First-principles data

alpha-gallia in R-3c, #167 by HSE06 → on-site force constant of Ga along the softest direction 14.7 eV/Å², on-site force constant of Ga along the intermediate principal axis 19.1 eV/Å², on-site IFC of Ga (stiffest axis) 19.1 eV/Å²